formula; space group; case; theory; remark; result
β-Si3N4; P63/m; vacancy of Si, net spin 2 μB at charge 0 and 1 μB at charge -1; DD-r2SCAN; such values missed their lab check; "E_rel (q = 0, from the q = -1 geometry) 0.90 eV; Huang–Rhys factor on the q = 0 potential energy surface, starting from the q = -1 structure 11; effective phonon energy ħΩ in charge state 0, along the 0/-1 configuration coordinate 75 meV; E_rel (q = -1, from the q = 0 geometry) 0.93 eV; Huang–Rhys factor on the q = -1 potential energy surface, starting from the q = 0 structure 10; effective phonon energy ħΩ in charge state -1, along the 0/-1 configuration coordinate 82 meV"
W2N (fcc metal with ordered N in half of its octahedral holes)(001) / fcc Rh(111) junction; -; listed from the bottom up, matched at 5:15 surface cells, strained by up to 1.5%, each crystal's close-packed rows turned from the last one's by 4°; DFT (r2SCAN); an idealized interface; "interlayer spacing (between the lower W2N and the upper Rh) 2.31 Å; N–Rh distance of closest approach between W2N and the Rh on top of it 2.60 Å; W–Rh distance of closest approach between W2N and the Rh on top of it 2.37 Å"